Within harmonic transition-state theory on r²SCAN+rVV10//rev-vdW-DF2, splitting of SiH2OC(CH3)(CHC(CH3)(O))* on Ru(10-15) into co-product adsorbates acetylacetonate (acac*) and SiH2* (acac: acetylacetonate) (remark: the same calculation in rev-vdW-DF2 missed its lab check on barriers; only an estimate, as no saddle converged) is found to have a log10(k_f/s⁻¹) at 200 °C of 9.0, a log10(k_f/s⁻¹) at 300 °C of 9.8, a log10(k_f/s⁻¹) at 400 °C of 10.3 and a log10 of the reverse rate coefficient in s⁻¹ per surface site at 300 °C, for unit coverages of the reacting species of 9.0.